First-principles data

Within r2SCAN meta-GGA, OSc₃Zn (Pm3̄m) is found to have a bulk modulus of 109 GPa.
Within r2SCAN meta-GGA, CaHf₃O₈Rb₂ (R3̄m) is found to have a bulk modulus of 69 GPa.
Within r2SCAN meta-GGA, Cd₉O₂S₇ (P4̄m2) is found to have a bulk modulus of 69 GPa.
C14 Be₂W was studied in r2SCAN meta-GGA, where its bulk modulus equals 227 GPa.
BrLa₃S₄ (Pnma) was studied in r²SCAN+rVV10, where its bulk modulus equals 59 GPa.
Within GGA-PBEsol, BiO₁₂Ta₂Y₃ (P2/c) is found to have a bulk modulus of 149 GPa.
Within GGA-PBEsol, Ba₁₁O₁₂Sn (Cm) is found to have a bulk modulus of 68 GPa.
Within r2SCAN meta-GGA, HfZr3Si8 (Pmm2) is found to have a bulk modulus of 132 GPa.
Cr₄Ta₃V₂ (Imma) was studied in GGA-PBEsol, where its bulk modulus equals 246 GPa.
Hf2B2C (R-3m) was studied in r2SCAN meta-GGA, where its bulk modulus equals 247 GPa.
Within r2SCAN meta-GGA, Zr3ReOsSi2 (I41md) is found to have a bulk modulus of 186 GPa.
Within r2SCAN meta-GGA, V2NiBe2Si (Cmcm) is found to have a bulk modulus of 169 GPa.
GaIr₄Pr (P6̄m2) was studied in r2SCAN meta-GGA, where its bulk modulus equals 217 GPa.
Within r²SCAN+rVV10, B1 CdO is found to have a bulk modulus of 155 GPa. In the lab, it shows a bulk modulus of 140 GPa.
Within r2SCAN meta-GGA, Ta2Si (P6222) is found to have a bulk modulus of 230 GPa.
PTa₃ (I4̄) was studied in r2SCAN meta-GGA, where its bulk modulus equals 235 GPa.